Computed values

Calculations on potassium copper gallium selenide (K₂CuGa₃Se₆) (space group C2/c, monoclinic) with r2SCAN+rVV10 yield a shortest Ga–Se distance of 2.40 Å, a shortest Cu–Se distance of 2.41 Å and a shortest K–Se distance of 3.29 Å.
Calculations on vanadium iron silicide (V₂FeSi) (space group Ama2, orthorhombic) with DFT-r2SCAN (remark: metallic, and in good metals electrons carry most of the heat) yield a K/G of 1.47, a compressional wave velocity of 7.25 km/s, a transverse sound velocity of 4.33 km/s, a mean sound velocity v_m of 4.79 km/s, a Debye temperature (Θ_D) of 622 K and a minimum lattice thermal conductivity κ_min of 1.7 W/(m K).
With DFT-r2SCAN, we obtain for Au4Zn5Al (space group C2/m) an ε′(633 nm) of -22 and an optical dielectric constant (imaginary part, 633 nm) of 18.
Calculations on the U-Pd-Ga compound UPdGa (space group P6̄2m, hexagonal) with DFT-r2SCAN yield a ρ_calc of 11.5 g cm⁻³.
With DFT-r2SCAN, we obtain for the Au-Zn compound Au₄Zn₃ (space group R3̄, rhombohedral) an average Au Bader charge of -0.49 e and an average Zn Bader charge of 0.65 e.
Calculations on radium actinium copper telluride (RaAcCuTe₃) (space group Cmcm, orthorhombic) with r2SCAN+rVV10 yield a volume of 35.8 Å3/atom.
Calculations on scandium palladium arsenide (ScPd₆As) (space group P4/mmm, tetragonal) with DFT-r2SCAN yield an average Bader volume of Sc of 9.8 Å^3, an average Bader volume of Pd of 16.3 Å^3 and an average Bader volume of As of 15.4 Å^3.
With DFT-r2SCAN, we obtain for BaFeAsO (space group P4/nmm, tetragonal) a L* of 53, a colour parameter a* of 7, a b* of -10 and a C*_ab of 13.
Calculations on CsOsH₂Br₈ (space group P1̄, triclinic) with r2SCAN+rVV10 yield a magnetic ordering temperature in the mean-field approximation of 79 K, a Weiss temperature θ_W of -127 K, a spin wave (SW) bandwidth W_SW of 18 meV and a maximum magnon velocity of 15 km/s.
Calculations on strontium calcium phosphide (Sr₂CaP₂) (space group Cmc2₁, orthorhombic) with r2SCAN+rVV10 yield a modulus of rigidity of 23.3 GPa, an elastic modulus of 58.9 GPa, a Poisson's ratio (μ) of 0.26, a ρ_calc of 3.10 g cm⁻³, a K of 40.7 GPa and a universal anisotropy of 0.37.
Calculations on Mn3Fe (space group Pmmm) with DFT-r2SCAN yield a saturation magnetisation μ_0M_s of 1.22 T and a Fermi-level spin polarization of -34 %.
With DFT-r2SCAN, we obtain for the W-Co-Pt compound WCo₅Pt₆ (space group Cmmm, orthorhombic) an average W Bader charge of 1.27 e, an average Co Bader charge of 0.52 e and an average Pt Bader charge of -0.64 e.